Calculated properties

r²SCAN+rVV10 gives MnTaNb2S6 (Cmc2_1, orthorhombic) a D_calc of 5.24 g/cm3, a formation energy with respect to competing phases of 80 meV atom⁻¹, a crystal binding energy relative to isolated atoms of 5.63 eV per atom and a density of states at the Fermi level of 0.35 per eV per atom.
r²SCAN predicts that Y5N4 (I4/m, tetragonal) has a D_calc of 5.57 g/cm3, a formation energy with respect to competing phases of 27 meV atom⁻¹, a crystal binding energy relative to isolated atoms of 6.13 eV per atom and a density of states at the Fermi level of 0.20 per eV per atom.
r²SCAN gives the (0001) facet of Hf2Mn3Si (P6_3/mmc, hexagonal) a γ_surf of 2.45 J/m^2.
r²SCAN gives Ti3Ag2Ge3 (P2_1/c, monoclinic) a volume per atom of 16.7 A^3/atom.
a fit to the RPA's screening (on r²SCAN's bands) gives Sb2Si3S6 (I-43m, cubic) an inverse screening length of 1.22 Å⁻¹.
r²SCAN predicts that Sc2MoGa (Fm-3m, cubic) has an elastic shear modulus of 47 GPa and a Young modulus of 123 GPa.
HSE predicts that Li4SnTe4 (Aea2) has a calculated Eg^dir of 1.98 eV, a D_calc of 4.01 g/cm3 and a formation energy with respect to competing phases of 10 meV atom⁻¹.
r²SCAN predicts that the (10-12) facet of NbCr2GaC2 (P6_3/mmc, hexagonal) has a work function φ of 4.06 eV.